DFT results

At the GGA-PBE level, PbFeO$_2$F (P4mm) shows a formation energy from the elements of -1.52 eV per atom. According to GGA-PBE, LuPdTl (P-62m) has a formation energy from the elements of -0.59 eV per atom. According to r²SCAN, Zr$_2$MnFe$_3$ (Pmna) has a formation energy from the elements of -0.18 eV per atom. At the r²SCAN level, half-Heusler VCoGe shows a formation energy from the elements of -0.38 eV per atom.